formula  system  method  remark  ΔΦe, positive for increasing effective work function [eV]
H on O's site in a stack of monoclinic HfO₂(010) between TiN(001) electrodes with 7.5 more O per nm²  2.0 Å from the electrode's outer plane at interface 1, at a site bonded to 1 Hf + 1 Ti, 9.4×10¹³ per cm²  LAK  one site in one model; the defect moves or rebonds away from this site; includes a wider rearrangement of the stack; another form of the defect shifts it differently; only its sign was checked against measurements  -0.07
interstitial N in a TaN(001)/m-HfO₂(001)/TaN(001) stack  2.2 Å from the electrode's outer plane at interface 1, 7.5×10¹³ per cm²  GGA-PBEsol  one site in one model; includes another atom's leaving its site; includes a wider rearrangement of the stack; another form of the defect shifts it differently; only its sign was checked against measurements  0.02
substitutional F_O in the a-ZrO₂-based stack between TiN(001) electrodes, O excess 5.2 nm⁻²  1.9 Å from the electrode's outer plane at interface 1, at a site bonded to 1 Ti + 2 Zr, 8.6×10¹³ per cm²  r2SCAN meta-GGA  one site in one model; only its sign was checked against measurements  -0.13
interstitial nitrogen in an m-HfO₂(010) stack contacted on both sides by W(110) electrodes  1.3 Å from the electrode's outer plane at interface 1, 9.4×10¹³ per cm²  GGA-PBEsol  one site in one model; only its sign was checked against measurements  0.10
La_Hf in the Pt(111)/a-HfO₂/Pt(111) stack  2.6 Å from the electrode's outer plane at interface 1, at a site bonded to 6 O, 9.9×10¹³ per cm²  LAK  one site in one model; includes another atom's leaving its site; includes a wider rearrangement of the stack; another form of the defect shifts it differently; run without spin; only its sign was checked against measurements  -0.05
interstitial H in an amorphous Al₂O₃ stack with Mo(110) electrodes on both sides and 6.2 extra O per nm²  3.3 Å inside the electrode from interface 1, 8.9×10¹³ per cm²  GGA-PBEsol  one site in one model; only its sign was checked against measurements  -0.03
O on N's site in a stack of amorphous HfO2 and amorphous SiO2 between TiN(001) electrodes with 1.7 more O per nm²  4.2 Å inside the electrode from interface 1 (with the amorphous HfO2), at a site bonded to 6 Ti, 8.6×10¹³ per cm²  r2SCAN meta-GGA  one site in one model; only its sign was checked against measurements  0.00
O on N's site in a stack of orthorhombic Hf0.5Zr0.5O2 between TiN(111) electrodes with 5.6 more O per nm²  1.1 Å inside the electrode from interface 1, at a site bonded to 6 Ti, 6.3×10¹³ per cm²  HSE06 hybrid DFT  one site in one model; run without spin; only its sign was checked against measurements  -0.01
Y in place of Al in the a-Al₂O₃ stack between TiN(001) electrodes, with an added 5.2 O/nm²  3.6 Å from the electrode's outer plane at interface 1, in the amorphous Al2O3, at a site bonded to 1 N + 5 O, 8.6×10¹³ per cm²  r2SCAN meta-GGA  one site in one model; the defect moves or rebonds away from this site; includes a wider rearrangement of the stack; another form of the defect shifts it differently; only its sign was checked against measurements  -0.99
N on O's site in a stack of amorphous Ta₂O₅ between TiN(001) electrodes  2.1 Å from the electrode's outer plane at interface 1, at a site bonded to 2 Ta + 1 Ti, 8.6×10¹³ per cm²  HSE06 hybrid DFT  one site in one model; only its sign was checked against measurements  0.05
H on O's site in a stack of amorphous HfO2 between Ti3AlC(001) electrodes  1.8 Å from the electrode's outer plane at interface 1, at a site bonded to 1 Al + 2 Hf, 7.2×10¹³ per cm²  HSE06 hybrid DFT  one site in one model; run without spin; only its sign was checked against measurements  -0.06
interstitial F in a stack of amorphous SiO2 between Ru(0001) electrodes with 1.1 more O per nm²  3.5 Å inside the electrode from interface 2, 10.5×10¹³ per cm²  r2SCAN meta-GGA  one site in one model; only its sign was checked against measurements  -0.03
N occupying a lattice O site in a metal/oxide/metal stack of monoclinic HfO₂(010) with Mo(110) contacts and a surplus of 5.6 O atoms per nm²  1.7 Å from the electrode's outer plane at interface 1, at a site bonded to 2 Hf + 1 Mo, 9.4×10¹³ per cm²  GGA-PBEsol  one site in one model; only its sign was checked against measurements  0.04
oxygen vacancy defect in an amorphous SiO₂ capacitor with top and bottom TiN(001) electrodes and 1.7 more oxygen atoms per nm²  3.9 Å from the electrode's outer plane at interface 1, in the amorphous SiO2, at a site bonded to 2 Si, 8.6×10¹³ per cm²  r2SCAN meta-GGA  one site in one model; only its sign was checked against measurements  -0.04